First-principles data

At the r²SCAN-D4//ωB97X-D3(BJ) level, the gas-phase dissociative electron attachment e⁻ + InMeEt → InEt⁻ + CH3 (remark: not checked against measurements) shows a thermochemical threshold at 0 K of 0.77 eV.

At the PBE0-D3(BJ)//ωB97X-D3(BJ) level, the gas-phase dissociative ionization e⁻ + ScCl2(NHMe) → ScCl(NHMe) + Cl⁺ + 2 e⁻ (remark: not checked against measurements) shows a thermochemical threshold at 0 K of 18.30 eV.

At the ωB97M-V//ωB97X-D3(BJ) level, the gas-phase dissociative ionization e⁻ + AlCl2(NMe2) → AlCl(NMe2)⁺ + Cl + 2 e⁻ (remark: not checked against measurements) shows a thermochemical threshold at 0 K of 12.18 eV.

At the CCSD(T)//ωB97X-D3(BJ) level, dissociative attachment of a free electron to an isolated RuO molecule producing Ru and O⁻ (remark: not checked against measurements; some of this molecule's thresholds have a large triples correction; an atom's spin-orbit lowering may be too small) shows a thermochemical threshold at 0 K of 3.45 eV.

According to PBE0-D3(BJ)//ωB97X-D3(BJ), the gas-phase dissociative electron attachment e⁻ + SnF(dmamp) → Sn(dmamp) + F⁻ (dmamp: 1-dimethylamino-2-methyl-2-propoxo) (remark: not checked against measurements) has a thermochemical threshold at 0 K of 2.10 eV.

At the PBE0-D3(BJ)//ωB97X-D3(BJ) level, the gas-phase dissociative electron attachment e⁻ + SiMe3(NHSiMe3) → SiMe2(NHSiMe3) + CH3⁻ (remark: not checked against measurements) shows a thermochemical threshold at 0 K of 3.85 eV.

According to PBE0-D3(BJ)//ωB97X-D3(BJ), the gas-phase ion-pair formation e⁻ + ScCl2Br → ScClBr⁺ + Cl⁻ + e⁻ (remark: not checked against measurements) has a thermochemical threshold at 0 K of 8.64 eV.

According to CCSD(T)//ωB97X-D3(BJ), the gas-phase ion-pair dissociation e⁻ + GaCl$_{2}$(OH$_{2}$) → GaCl(OH$_{2}$)⁺ + Cl⁻ + e⁻ (remark: not checked against measurements) has a thermochemical threshold at 0 K of 7.41 eV.

At the B2GP-PLYP-D3(BJ)//ωB97X-D3(BJ) level, the gas-phase ion-pair formation e⁻ + InCl3(NHMe2) → InCl3⁻ + HNMe2⁺ + e⁻ (remark: not checked against measurements) shows a thermochemical threshold at 0 K of 7.32 eV.

At the r²SCAN-D4//ωB97X-D3(BJ) level, the gas-phase dissociative ionization e⁻ + SbH2(OMe) → SbH2 + OCH3⁺ (rearranged) + 2 e⁻ (remark: not checked against measurements) shows a thermochemical threshold at 0 K of 9.94 eV.

According to B2GP-PLYP-D3(BJ)//ωB97X-D3(BJ), the gas-phase dissociative electron attachment e⁻ + GeCl3(SMe) → GeCl2(SMe)⁻ + Cl (remark: not checked against measurements) has a thermochemical threshold at 0 K of 0.45 eV.

At the r²SCAN-D4//ωB97X-D3(BJ) level, the fragmentation of an isolated Nb(OH)₄ molecule into Nb(OH)₃⁻ and OH upon electron attachment (remark: not checked against measurements) shows a thermochemical threshold at 0 K of 4.17 eV.